Computed values

Calculations on CH₃NC(CH₃)NC adsorbed on the Cu(111) surface with rev-vdW-DF2 yield a shortest bond from adsorbate C to surface Cu of 1.97 Å, a shortest bond from adsorbate N to surface Cu of 2.03 Å, a longest C-N bond length within the adsorbate of 1.47 Å and a C-C bond length within the adsorbate of 1.50 Å.

With LAK on r2SCAN geometries, we obtain for a Ga atom (bonded to 5 O; 3.51 Å from the defect) at an O vacancy (charge 0; the missing O was bonded to 1 In, 1 Ga and 1 Zn; nearest metals Zn at 1.7 Å, Ga at 1.7 Å, In at 2.5 Å, Ga at 2.6 Å and In at 2.9 Å) in a-InGaZnO₄ (remark: such values missed their lab check; a learned potential made the glass; includes a lasting rearrangement of the glass) a quadrupole coupling C_Q of ⁷¹Ga of -15.2 MHz.

With DFT (PBEsol), we obtain for a single F adatom on clean Si(100)-p(2×2) with buckled dimers (remark: the same calculation in r2SCAN+rVV10 missed its lab check on barriers) a hopping diffusion barrier in the easiest direction of 1.380 eV.

With LAK on r2SCAN geometries, we obtain for a Ga atom (bonded to 4 O; 3.64 Å from the defect) at an O vacancy (charge 0; the missing O was bonded to 2 In, 1 Ga and 1 Zn; nearest metals In at 1.8 Å, In at 1.9 Å, Ga at 2.2 Å, Zn at 2.5 Å and Ga at 3.6 Å) in a-In–Ga–Zn–O with cation ratio In:Ga:Zn = 1:3:2 (remark: such values missed their lab check; a learned potential made the glass) a quadrupole coupling C_Q of ⁷¹Ga of 13.5 MHz.

With r2SCAN+rVV10, we obtain for the reaction Al* + F* + Ga(NMe2)3(g) → Al(NMe2)* + GaF(NMe2)2(g) at a top Al atom (originally bonded to 5 F) on a-AlF₃ (lateral cell area of 1.39 nm²) (remark: not checked against measurements; one site of one small amorphous model) a reaction energy of the ligand's uptake of 0.23 eV.

Calculations on the vacancy-hydrogen pair (V_O–Hᵢ) in zircon-type ZrSiO₄ (ground-state structure at each charge state q) with DD-r2SCAN (remark: not checked against measurements) yield a relaxation volume (charge -1, Fermi level at the valence band top) of -1.2 Å³, a relaxation volume (charge -1, Fermi level at the conduction band bottom) of -5.5 Å³, a slope of the formation energy with tensile biaxial strain in the (001) plane (charge -1, Fermi level at the valence band top) of 77 meV/%, a slope of the formation energy with tensile strain under uniaxial stress along [100] (charge -1, Fermi level at the valence band top, minimum over orientations) of -21 meV/% and a slope of the formation energy with tensile strain under uniaxial stress along [100] (charge -1, Fermi level at the valence band top, maximum over orientations) of 93 meV/%.

With ωB97X-D3(BJ), we obtain for gaseous Si(tBu)F3 (name: (tert-butyl)trifluorosilane) a Si-C distance (center to ligand) of 1.846 Å, a Si-F distance (center to ligand) of 1.587 Å, a C-Si-F angle of 112 degrees and a F-Si-F angle of 107 degrees.

With DD-PBE0, we obtain for interstitial molecular O₂ in amorphous In-Ga-Zn-O with In:Ga:Zn of 5:1:3 (at a site beside a void where it rests at charge 0 as a triplet O2 molecule, with O bonded to Zn at 2.47 Å, In at 2.64 Å, and O bonded to Zn at 2.40 Å) (remark: a learned potential made the glass; not checked against measurements, and a related check on crystals missed; one site in one model) a transition level below conduction band (0/-2) of 1.01 eV.